DFT results

formula & system & method & remark & result \\
\hline
Ga/Nb-substituted CaTiO3 in the perovskite structure (1 Ti-site Ga and 1 Ti-site Nb per 8 f.u.) & most favorable arrangement found, P1 symmetry, no external stress & LDA & not checked against measurements & calculated energy band gap 2.3 eV \\
scandium-doped tetragonal HfO2 (space group P42/nmc) with Sc on 6.25% of its cation sites and compensating vacancies on 1.56% of its O sites & lattice-matched to the polar phase's (111) plane under -1% biaxial strain, own minimum-energy orientation, cation disorder from a single Hf30Sc2O63 SQS & r2SCAN+rVV10 & not checked against measurements; the tetragonal cell is distorted, and is tetragonal only on average & calculated energy band gap (counting any defect levels) 4.7 eV \\
wurtzite-structure AlN containing 16.7 at.% zinc and 16.7 at.% zirconium relative to total cations & (0001) layer biaxially strained by +1%, one Al32Zn8Zr8N48 quasirandom cell, no configurational averaging & HSE06 on r2SCAN+rVV10 geometries & this method missed its lab check & calculated energy band gap (counting any defect levels) 3.0 eV \\
Pca21-phase Hf0.5Zr0.5O2 doped with 6.25% Al and 6.25% Ga (cation-site basis) and containing 3.12% compensating O vacancies (O-site basis) & 0 GPa, one Hf14Zr14Al2Ga2O62 quasirandom supercell, spatially uniform +P to −P switching, cross-plane oxygen motion through Pbcm & HSE06 on r2SCAN+rVV10 geometries & the polar phase is strongly distorted; includes an atom's hop to another site & calculated energy band gap (at the transition state) 5.2 eV \\
Pca21-phase HfO2 doped with 12.5% Gd and 6.25% Ce (cation-site basis) and containing 3.12% compensating O vacancies (O-site basis) & relaxed lattice parameters and positions (zero stress), one Hf26Gd4Ce2O62 SQS, no configurational averaging & HSE06 on r2SCAN+rVV10 geometries & not checked against measurements; the polar phase is strongly distorted; 4f levels left out & calculated energy band gap (counting any defect levels) 3.5 eV \\
P21/c-HfO2 & in-plane cell vectors of the polar phase's (101) plane scaled by +2% biaxial strain, own orientation of lowest energy & r2SCAN+rVV10 & not checked against measurements & calculated energy band gap 4.9 eV \\
Hf0.5Zr0.5O2, tetragonal, S.G. P42/nmc, cation sites 6.25% Al and 6.25% Ta & relaxed lattice parameters and positions (zero stress), one Hf14Zr14Al2Ta2O64 SQS, no configurational averaging & HSE06 & not checked against measurements; the tetragonal cell is distorted, and is tetragonal only on average & calculated energy band gap (counting any defect levels) 5.6 eV \\
zinc-doped tetragonal Hf0.5Zr0.5O2 (space group P42/nmc) with Zn on 3.12% of its cation sites and compensating vacancies on 1.56% of its O sites & lattice-matched to the polar phase's (001) plane under 0% biaxial strain, own minimum-energy orientation, cation disorder from a single Zr16Hf15ZnO63 SQS & HSE06 on r2SCAN+rVV10 geometries & not checked against measurements & calculated energy band gap (counting any defect levels) 5.7 eV \\